Calculated properties

r2SCAN with half a core hole predicts that an O atom (neighbours Ga at 1.80 Å (which has 4 O), Ga at 1.84 Å (4 O), Zn at 1.96 Å (4 O)) in amorphous GaZnO_x (Ga/Zn = 1/1) (defect-free, quenched sample 5, 1 eV broadening, energy scale calibrated to ZnO's measured peak) (remark: not checked against measurements; a learned potential made the glass) has a peak cross-section of the O K-edge absorption (1st of 2 peaks) of 1.29 Mb and a peak cross-section of the O K-edge absorption (2nd of 2 peaks) of 0.89 Mb.

rev-vdW-DF2 gives SiH2CH3 adsorbed on Ru/Si-terminated CsCl-type RuSi(110) precovered with 3.1 PF3 per nm² (0.97 nm² cell) (remark: this method missed its lab check on clean surfaces) a formation energy (against CH4(g), SiH4(g) and H2(g)) of -1.01 eV and a change in adsorption energy from the clean surface (positive if weaker) of 0.16 eV.

r²SCAN predicts that an O vacancy with added N near the interface of amorphous HfO2 on amorphous In3GaZn2O8 (6.4 Å into the amorphous In3GaZn2O8 from interface 1) (remark: one site in one model; the glass itself may hold the carrier; the defect moves or rebonds away from this site; includes a wider rearrangement of the stack; its depth differs with its charge; the same calculation in HSE06 missed its lab check) has a transition level above valence band of amorphous In3GaZn2O8 (+5/+4) of 0.27 eV and a transition level above valence band of amorphous In3GaZn2O8 (+4/+2) of 0.41 eV.

ωB97X-D3(BJ) gives the reactant complex of the gas-phase protolysis Mo((CH3)3CN)2(N(CH3)2)2 + CH3CH(CH3)OH → Mo(CH3CH(CH3)O)((CH3)3CN)2(N(CH3)2) + HN(CH3)2 (singlet) an entropy at 298 K and 1 bar relative to the separated reactants of -193.2 J/(mol K) and a total Hirshfeld charge on the first reactant's atoms of 0.06 e.

HSE06 on r2SCAN geometries predicts that an interstitial W in organosilicate glass (SiCOH) with CH₂ making up a quarter of the inter-silicon bridges (mean over cells' lowest sites) (remark: not checked against measurements; the glass is a bond-switching model) has a transition level above valence band (+3/+2) of 0.06 eV, a transition level above valence band (+2/+1) of 1.49 eV and a transition level above valence band (+1/0) of 2.58 eV.

r2SCAN+rVV10 gives the band of the antisymmetric C-H stretch of CH2 bonded to C and N (the lower in wavenumber of 2 such; one mode per cell) at the reacting site before the step (O)2Hf(NEtMe)2* + H2O → (O)2Hf(NEtMe)(OH)* + HNEtMe (earlier: Hf(NEtMe)4 binds at O-H and loses NEtMe as HNEtMe, then the grafted group loses NEtMe as HNEtMe to another O-H) on a-SiO₂ surface at a coverage of 4.1 OH/nm² (1.5 nm² cell) (remark: such values missed their lab check in r2SCAN+rVV10; one small patch, and a learned potential made the glass) a harmonic wavenumber of 2945 cm-1, an anharmonic wavenumber (Morse estimate) of 2806 cm-1 and a harmonic wavenumber with D in place of H of 2185 cm-1.

HSE gives scandium at the aluminum position in corundum (Al₂O₃) (charge -1, spin 1/2, about C1 symmetry, nucleus: O with 4 Al at 1.85 to 1.97 Å, 3.32 Å from the atom with the most spin, mean of 2 alike) a principal ¹⁷O hyperfine value (smallest in size) of -15.8 MHz, a principal ¹⁷O hyperfine value (middle in size) of -15.9 MHz, a principal ¹⁷O hyperfine value (largest in size) of -19.3 MHz and a core-polarization part of the isotropic ¹⁷O hyperfine coupling of 0.43 MHz.

r²SCAN gives a complex of titanium at the gallium position and hydrogen in an interstitial position in beta-Ga₂O₃ in C2/m, #12 (on the Ga site with 6 O neighbours at a mean 2.00 Å, net spin 0 μB at charge +2 and 1 μB at charge +1, in a metastable form at charge +1) (remark: the pair isn't bound at some charges; from an extrapolated curve; such barriers missed their lab check, and real ones can be far lower) a classical capture barrier from the configuration-coordinate curves (electron capture at charge +2) of 0.06 eV and a Marcus capture barrier (electron capture at charge +2) of 0.07 eV.

r²SCAN gives a pair of boron and nitrogen interstitials in Ru in P6₃/mmc, #194 (96-site supercell) (remark: not checked against measurements; may not be converged with the cell's size; may not be converged with the k-mesh; only an order of magnitude, with no vibrational entropy) a log10 of the equilibrium pairing constant (the pairs' concentration over the product of the lone atoms', all per host atom, in dilute solution at 100 °C) of 0.7 and a log10 of the equilibrium pairing constant (the pairs' concentration over the product of the lone atoms', all per host atom, in dilute solution at 400 °C) of 0.5.

r²SCAN gives interstitial fluorine diffusion in MoSi₂ in I4/mmm, #139 (at the highest saddle for diffusion within the (001) plane, F next to 2 Si and 1 Mo) (remark: rough, from a coarse k-mesh) a relaxation volume of 13.9 Å³.

HSE gives a complex of zinc at the gallium position and a gallium vacancy in wurtzite GaN in P6₃mc, #186 (charge -1, spin 3/2, about C1 symmetry, nucleus: Ga with 4 N at 1.90 to 1.96 Å, 1.9 Å from the atom with the most spin) (remark: the isotropic part lacks core polarization) an isotropic ⁶⁹Ga hyperfine coupling a of -36.8 MHz and an axial ⁶⁹Ga hyperfine coupling b (A∥ = a + 2b) of 0.75 MHz.

DD-RSH-CAM gives manganese at the gallium position in ordered Ga₀.₁₂₅Al₀.₈₇₅N in Cm, #8 (an ordered alloy) a distance from the Mn atom to its nearest neighbour, N (charge 0) of 1.92 Å, a displacement of the Mn atom from the lattice site (charge 0) of 0.01 Å, a distance from the Mn atom to its nearest neighbour, N (charge -1) of 2.07 Å and a displacement of the Mn atom from the lattice site (charge -1) of 0.00 Å.

ωB97M-V/C-PCM//B3LYP-D4 gives aqueous HF/HCl etching of the Si-O bond of Si(OH)F₂-OH (3 further explicit waters, etchant at 1 mol/L, its parts already together, associative path) (remark: this method missed its lab check) a Gibbs energy of the reactant complex relative to the separated reactants (25 °C) of 20.8 kJ/mol, a Gibbs energy of the first transition state relative to the separated reactants (Si-F forms and H transfer, 25 °C) of 46.0 kJ/mol, a Gibbs energy of the first intermediate relative to the separated reactants (adduct, 25 °C) of 26.0 kJ/mol, a Gibbs energy of the second transition state relative to the separated reactants (H transfer, 25 °C) of 35.8 kJ/mol, a Gibbs energy of the second intermediate relative to the separated reactants (adduct, 25 °C) of 5.4 kJ/mol and a Gibbs energy of the third transition state relative to the separated reactants (Si-O breaks, 25 °C) of 25.5 kJ/mol.

r2SCAN on HSE06 geometries gives silver at the zirconium position in monoclinic ZrO₂ in P2₁/c, #14 (charge -2, spin 1/2, about C1 symmetry, nucleus: Ag with 4 O at 2.07 to 2.21 Å, part of the defect and with the most spin) a net spin on the atom (in its Voronoi cell) of 0.479 electrons.

r2SCAN+rVV10 predicts that lead at the gallium position in zinc-blende GaSb in F-43m, #216 has a Bader charge of the Pb atom (defect charge +1) of 0.23 e and a Bader charge of the Pb atom (defect charge 0) of 0.28 e.

RPBE//rev-vdW-DF2 gives the cyclic adsorbate cyclo[CCHCHCHCCHCHCH] on a Rh(100) slab (remark: the same calculation in rev-vdW-DF2 missed its lab check) a formation energy (against CH4(g) and H2(g)) of 10.39 eV.